Calculated properties

HSE06 run on Ge2 Ni1 Zr1 in No. 129 finished: energy of formation = -0.62 eV/atom
PBEsol run on Ba2ZrNbO6 in Fm-3m finished: energy of formation = -3.17 eV/atom
optB86b-vdW run on Cl6 Cs1 Fr1 Ti1 in No. 216 (remark: doubtful: it includes the strain energy of another functional's geometry) finished: energy of formation = -2.07 eV/atom
r2SCAN run on La1 O8 Si2 Ta1 in No. 82 finished: energy of formation = -3.08 eV/atom
PET-OMat-S (machine-learned potential) run on BaMgSb in I4/mmm finished: energy of formation = -0.70 eV/atom
r2SCAN run on Bi1 In2 P1 in No. 122 finished: energy of formation = -0.19 eV/atom
r2SCAN+SOC run on Ag1 Al1 Ca1 La1 in No. 99 finished: energy of formation = -0.29 eV/atom
HSE06 run on Ta1 Ti5 in No. 189 (remark: doubtful: it includes the strain energy of another functional's geometry) finished: energy of formation = 0.06 eV/atom
TM run on K3 Sc3 Se5 Te1 in No. 8 finished: energy of formation = -1.62 eV/atom
PET-MAD-S 1.6 (machine-learned potential) run on Y3LiAl3Ge2 in P-62m finished: energy of formation = -0.67 eV/atom
PET-MAD-S 1.6 (machine-learned potential) run on magnesium germanium nitride in No. 156 finished: energy of formation = -0.54 eV/atom
LDA run on CaTlInBrCl3 in Cm (remark: doubtful: it includes the strain energy of another functional's geometry) finished: energy of formation = -1.58 eV/atom
PET-MAD-S 1.6 (machine-learned potential) run on Al1 Ti2 in No. 194 finished: energy of formation = -0.36 eV/atom
MS1 run on Br3 Cd4 Cl5 in No. 6 (remark: doubtful: it includes the strain energy of another functional's geometry) finished: energy of formation = -1.04 eV/atom
PET-OMat-S (machine-learned potential) run on Al1 Ga1 Se4 Sr1 in No. 125 finished: energy of formation = -1.16 eV/atom
PET-OMat-S (machine-learned potential) run on C2 La1 Ru1 in No. 63 finished: energy of formation = -0.23 eV/atom